First-principles data

At the r²SCAN level, CoWMo2Si8 (Immm) shows a ΔEf of -0.25 eV/atom.